First-principles data

compound; space group; theory; density [g/cm³]; energy above competing phases [meV/atom]; cohesive energy [eV/atom]; states at Fermi level [per eV per atom]
Tl2Pd6B; Fm-3m, #225; r2SCAN; 12.47; -45; 4.20; 0.41